{"compound": "V3Cu2", "space_group": "I4/mmm", "system": "Pd_{Cu} center, 1 in 10", "method": "DFT-PBEsol", "N(E) within ~0.4 eV of EF [states/eV per atom]": 0.789}
{"compound": "Nb2Mo2S7Se", "space_group": "Pm", "system": "Br_{S} center (site 2 of 7), 1 in 14", "method": "HSE06+D3(BJ)", "N(E) within ~0.4 eV of EF [states/eV per atom]": 0.249}
{"compound": "Er2Ru3AuSn2", "space_group": "P-4m2", "method": "DFT-PBEsol", "N(E) within ~0.4 eV of EF [states/eV per atom]": 1.565, "spin polarization around the Fermi energy [%]": -72.14, "maximum spin magnetic moment on a single atom [μB]": 2.700, "ΔH_mix relative to ErAu2Sn (Fm-3m) and ErRu2Sn (Fm-3m) [meV per atom]": 48.51}
{"compound": "ScRhCuSi2", "space_group": "I-4m2", "method": "DFT-r2SCAN", "N(E) within ~0.4 eV of EF [states/eV per atom]": 0.538}
{"compound": "CoPtPdNi5", "space_group": "P4/mmm", "method": "OFR2", "N(E) within ~0.4 eV of EF [states/eV per atom]": 1.235, "spin polarization around the Fermi energy [%]": -60.85, "maximum spin magnetic moment on a single atom [μB]": 1.975}
{"compound": "Mn21Au2C6", "space_group": "R3m", "system": "close pair", "method": "DFT-PBEsol", "remark": "doubtful", "N(E) within ~0.4 eV of EF [states/eV per atom]": 1.073, "spin polarization around the Fermi energy [%]": 5.77, "total spin magnetic moment of the cell [μB]": 11.3, "maximum spin magnetic moment on a single atom [μB]": 1.634, "defect pairing energy (negative when pairing is favourable) [eV]": -1.326}
{"compound": "Nb3Se4", "space_group": "P63/m", "system": "P_{Se} center (6-fold site), 1 in 24", "method": "GFN1-xTB (tight binding)", "N(E) within ~0.4 eV of EF [states/eV per atom]": 0.988}
{"compound": "Mg3ZnAl3", "space_group": "P63/m", "method": "DFT (LDA)", "remark": "doubtful", "N(E) within ~0.4 eV of EF [states/eV per atom]": 0.371}
{"compound": "VSn2TaTe8", "space_group": "P2/m", "method": "v2-sregTM", "N(E) within ~0.4 eV of EF [states/eV per atom]": 0.530, "spin polarization around the Fermi energy [%]": 20.37, "maximum spin magnetic moment on a single atom [μB]": 1.533}
{"compound": "Hf2Zr2N3", "space_group": "Cm", "system": "S_{N} center (site 3 of 6), 1 in 18", "method": "MS0", "remark": "doubtful: the cells may differ in a second way, such as a distortion that only some of them made, so their differences needn't come from the stated change", "N(E) within ~0.4 eV of EF [states/eV per atom]": 0.411}
{"compound": "Mo9NiSi6", "space_group": "C2", "method": "r2SCAN+SOC", "N(E) within ~0.4 eV of EF [states/eV per atom]": 0.573}
{"compound": "Ca2Pt3PdAl4", "space_group": "P-4m2", "system": "neutral Al-on-Pd antisite, 40-atom cell", "method": "r2SCAN+D3(BJ)", "N(E) within ~0.4 eV of EF [states/eV per atom]": 0.454}
{"compound": "SnTe3", "space_group": "P4/mmm", "system": "Bi substituting for Sn, 1 in 8", "method": "DFT-PBEsol", "N(E) within ~0.4 eV of EF [states/eV per atom]": 0.466}
{"compound": "HfPd9Bi2", "space_group": "P4/mmm", "method": "optPBE-vdW", "N(E) within ~0.4 eV of EF [states/eV per atom]": 0.481}
{"compound": "Ru5Ir3AgCu", "space_group": "P3m1", "system": "Pd_{Ir} center (site 1 of 3), 11.1% Pd", "method": "DFT-PBEsol", "N(E) within ~0.4 eV of EF [states/eV per atom]": 1.046, "spin polarization around the Fermi energy [%]": 0.46, "maximum spin magnetic moment on a single atom [μB]": 0.376}
{"compound": "Ca2ZnGa3Al4", "space_group": "P-4m2", "system": "neutral Al-on-Ga antisite (4-fold site), 30-atom cell", "method": "DFT-PBEsol", "N(E) within ~0.4 eV of EF [states/eV per atom]": 0.270}
{"compound": "L12 NbRu3", "system": "Ag_{Nb} center, 1 in 8", "method": "HISS", "N(E) within ~0.4 eV of EF [states/eV per atom]": 0.747}
{"compound": "CaCoRuP2", "space_group": "F222", "method": "DFT-r2SCAN", "N(E) within ~0.4 eV of EF [states/eV per atom]": 0.411}
{"compound": "La2Rh4AgAs3", "space_group": "P-4m2", "system": "Ag_{La}^0 center, 30-atom cell", "method": "SCAN+rVV10", "N(E) within ~0.4 eV of EF [states/eV per atom]": 0.494}
{"compound": "ScCo2C", "space_group": "P6222", "system": "V_{Co}^0 center, 36-atom cell", "method": "vdW-DF-cx", "N(E) within ~0.4 eV of EF [states/eV per atom]": 0.793}
{"compound": "BaAuAl6", "space_group": "P4/mmm", "system": "Sn_{Al} center (5-fold site), 1 in 24", "method": "DFT-r2SCAN", "N(E) within ~0.4 eV of EF [states/eV per atom]": 0.246}
{"compound": "Ta2WVS8", "space_group": "P3m1", "system": "P_{S} center (site 6 of 8), 1 in 24", "method": "DFT-r2SCAN", "N(E) within ~0.4 eV of EF [states/eV per atom]": 0.364, "spin polarization around the Fermi energy [%]": -19.33, "total spin magnetic moment of the cell [μB]": 7.15, "maximum spin magnetic moment on a single atom [μB]": 1.018}
{"compound": "Ta7NbAu4", "space_group": "I4mm", "method": "DFT-PBEsol", "N(E) within ~0.4 eV of EF [states/eV per atom]": 0.705, "ΔH_mix relative to Nb2Au (P4/nmm) and Ta2Au (P4/nmm) [meV per atom]": -0.631}
{"compound": "MgCe2Si2", "space_group": "P4/mbm", "system": "V_{Mg}^0 center, 30-atom cell", "method": "DFT-PBEsol", "N(E) within ~0.4 eV of EF [states/eV per atom]": 3.588, "total spin magnetic moment of the cell [μB]": 5.743, "maximum spin magnetic moment on a single atom [μB]": 0.497}
{"compound": "Ba2SnBi2", "space_group": "P4/mbm", "system": "neutral H interstitial, 30-atom cell", "method": "r2SCAN+SOC", "N(E) within ~0.4 eV of EF [states/eV per atom]": 0.443}
{"compound": "Ti4BiSb3", "space_group": "R3", "method": "DFT-HSE06", "N(E) within ~0.4 eV of EF [states/eV per atom]": 0.443, "ΔH_mix relative to TiBi (P213) and TiSb (P213) [meV per atom]": 5.588}
{"compound": "NbRh", "space_group": "Pmma", "system": "Fe_{Rh} center (site 1 of 2), 1 in 12", "method": "DFT-PBEsol", "N(E) within ~0.4 eV of EF [states/eV per atom]": 0.921}
{"compound": "Ti2GaC MAX phase", "space_group": "P63/mmc", "method": "mBEEF", "N(E) within ~0.4 eV of EF [states/eV per atom]": 0.364}
{"compound": "MgLaCuZn", "space_group": "F-43m", "system": "Au_{Mg} center, 1 in 8", "method": "DFT-PBEsol", "N(E) within ~0.4 eV of EF [states/eV per atom]": 0.547}
{"compound": "FeB", "space_group": "Cmcm", "system": "Li_{Fe} center, 1 in 12", "method": "DFT-PBEsol", "N(E) within ~0.4 eV of EF [states/eV per atom]": 0.667, "spin polarization around the Fermi energy [%]": -42.64, "total spin magnetic moment of the cell [μB]": 10.16, "maximum spin magnetic moment on a single atom [μB]": 1.271}
{"compound": "Sr3Au2Sn2", "space_group": "C2/m", "system": "neutral Au-on-Sn antisite, 28-atom cell", "method": "DFT-HSE06", "N(E) within ~0.4 eV of EF [states/eV per atom]": 0.383}
{"compound": "MgNiSn2", "space_group": "Cmmm", "system": "Fe_{Ni} center, 1 in 9", "method": "DFT-PBEsol", "N(E) within ~0.4 eV of EF [states/eV per atom]": 0.420, "spin polarization around the Fermi energy [%]": -10.10, "total spin magnetic moment of the cell [μB]": 1.049, "maximum spin magnetic moment on a single atom [μB]": 1.241}